With r2SCAN meta-GGA, we obtain for a Ga atom (bonded to 4 O; 3.91 Å from the defect) (the higher in shift of 2 such) at an O vacancy (charge 0; the missing O was bonded to 2 Ga and 1 Zn; nearest metals Ga at 1.6 Å, Ga at 1.6 Å, Zn at 2.0 Å, Zn at 3.8 Å and In at 3.8 Å) in InGaZnO4 (amorphous) (remark: not checked against measurements; a learned potential made the glass; with the core hole its sign may differ) a Ga 1s XPS binding energy shift (initial-state approximation) referenced to the mean of all Ga sites in the defect-free film of 0.23 eV and an initial-state ΔBE(Ga 1s) vs. the same atom without the defect of 0.04 eV.